The (001) surface of FeCr2S4 in C2/m (15.3 Å film) was studied in r2SCAN meta-GGA, where its net magnetic moment μ equals 0.97 Bohr magnetons per atom. Within M08-HX, Ga_Al in rhombohedral perovskite AlBiO3 (1-in-8 replacement) is found to have a calculated maximum gap around the Fermi energy of 7.114 eV and a calculated energy of the lowest unoccupied state relative to the highest occupied state of 7.114 eV. Within HSE06 hybrid DFT, Zn_Cd^0 (site 2 of 3) in Cd3Se8Zn5 in Pmm2 (supercell of 32 atoms) is found to have a calculated maximum gap around the Fermi energy of 1.952 eV and a calculated energy of the lowest unoccupied state relative to the highest occupied state of 1.952 eV. Within DFT-LDA, SSc2Si(11-20) in R-3m (film 9.2 angstroms in thickness) (remark: doubtful: it includes the strain energy of another functional's geometry) is found to have a surface formation energy of 1.63 J/m². I4Ra in P-1 was studied in HSE06 hybrid DFT, where its calculated maximum gap around the Fermi energy equals 2.446 eV and its calculated energy of the lowest unoccupied state relative to the highest occupied state equals 2.446 eV. Within HSE06 hybrid DFT, a 2D sheet of Se2Te2TiZr (remark: doubtful) is found to have a calculated maximum gap around the Fermi energy of 0.307 eV. Within r2SCAN meta-GGA, As_Ge in GeHf in Fm-3m (1-in-16 replacement) is found to have a cell length a of 5.417 Å, an average nearest-neighbor distance at the 6-coordinate dopant site of 2.719 Å and a per-atom volume change ΔV/V0 of 0.009 %. Within MS-PBEl, CsRbLi2Cd2Te4 in C222 is found to have an average volume per atom of 35.0 Å^3/atom. Ta_Ti^0 in MoS8TaTi2 in Imm2 (24-atom simulation cell, with respect to the elemental phases) was studied in rVV10, where its formation enthalpy equals 0.58 eV. Within HSE06 hybrid DFT, P_S in a sheet of GdIS (1-in-12 replacement) (remark: doubtful) is found to have a VBM depth below vacuum of 6.91 eV. Sn_i^0 in AlSn3Zr5 in P6_3/mcm (36-atom simulation cell, with respect to the elemental phases) was studied in HSE06 hybrid DFT (remark: doubtful: it includes the strain energy of another functional's geometry), where its formation enthalpy equals 3.63 eV. Within HSE06 hybrid DFT, Pb_Cu in stannite Cu2GeHgS4 (1-in-8 replacement) is found to have a calculated maximum gap around the Fermi energy of 0.783 eV and a calculated energy of the lowest unoccupied state relative to the highest occupied state of 0.000 eV. As measured, undoped Cu2GeHgS4 (high-temperature orthorhombic, Pmn21) has a band gap of 1.6 eV. Within DFT (PBEsol), Sr_Sc in CaCuS3Sc in Cmcm (1-in-6 replacement) is found to have a substitution energy of 1.63 eV. Within r2SCAN meta-GGA, Br substituting for B in AlB2-type TiB2 in P6/mmm (1 in 16) is found to have a density of states within about 0.4 eV of the Fermi energy of 0.357 states/eV per atom. Within r2SCAN meta-GGA, K2P2Si in Ibam is found to have a G_VRH of 14.08 GPa, a Hill-averaged Young's modulus of 35.99 GPa, a νH of 0.278, a polycrystalline longitudinal sound velocity of 4.720 km/s, a polycrystalline transverse sound velocity of 2.615 km/s and an elastic-constant Debye temperature TD of 288.6 K. Within DFT (PBEsol), As2CoRhSr(100) in I-4m2 (film 5.9 angstroms in thickness) is found to have an average nearest-neighbor distance ⟨dNN⟩ of 2.474 Å, a vertical distance between the film's topmost and bottommost nuclei of 4.761 Å and a smallest interatomic separation of 2.208 Å. Within r2SCAN0, Br2Cs2F2I2Ru in Fmmm is found to have a net magnetic moment μ of 0.22 Bohr magnetons per atom. Within SG4, Zr_i^0 in Hf3N2Zr in P-3m1 (supercell of 36 atoms) is found to have a density of states within about 0.4 eV of the Fermi energy of 0.582 states/eV per atom. N2WZn(11-20) in P6_3/mmc (film 7.2 angstroms in thickness) was studied in mBEEF, where its electron affinity (EA) equals 3.68 eV. A (11-20) surface slab of IrNiSrZn (thickness ≈ 8 Å, Co substituted for the outermost Ir) was studied in r2SCAN meta-GGA, where its net magnetic moment μ equals 0.38 Bohr magnetons per atom. Within r2SCAN meta-GGA, As2Mo in C2/m is found to have a density of states within about 0.4 eV of the Fermi energy of 0.363 states/eV per atom. Within PET-OMat-S (machine-learned potential), Co2Fe11Ni2Pt in P4/mmm (pair arrangement: intermediate) is found to have an energy of the pair relative to the two isolated defects of 0.043 eV. Cd2S2SeSn in P3m1 was studied in HSE06 hybrid DFT, where its calculated electronic band gap equals 0.41 eV. Cd_W in O3W in Pm-3m (1-in-8 replacement) was studied in r2SCAN+rVV10, where its substitution energy equals 12.78 eV.